formula; space group; functional; remark; energy of formation [eV per atom]
La3LuP3Sb3Y2; Cm; r2SCAN meta-GGA; -; -1.6
AuGaTa2; Cmm2; HSE06 hybrid DFT; doubtful: it includes the strain energy of another functional's geometry; -0.1
F6GeLiNa; P312; r²SCAN+D3(BJ); -; -3.0
Ca2GaSn; Amm2; r2SCAN meta-GGA; -; -0.7
kesterite Cu2GeS4Zn; -; HSE06 hybrid DFT; -; -0.6
NbTiZn6; P4/mmm; r2SCAN meta-GGA; -; -0.2
NiV5; P2/m; BEEF-vdW; -; -0.1
WZrTa2Ge2; I4mm; HSE06 hybrid DFT; -; -0.3
Al4GeO8; C2/m; r²SCAN+D3(BJ); doubtful: it includes the strain energy of another functional's geometry; -3.0
RhSn2; Fm-3m; vdW-DF2; -; -0.2
MoN3NbZr; P6322; HSE06 hybrid DFT; -; -1.0
CO2; Ibam; r2SCAN meta-GGA; -; -0.8